Computed values

1. Nb5Se4 [I4/m], Gd substituting for Nb (12-fold site), 1 in 15: r2SCAN DOS within ~0.4 eV of EF 0.539 states/eV per atom, spin polarisation near the Fermi level -0.93 %, net μ_spin per cell 7.149 μB, largest atomic spin magnetic moment 6.851 μB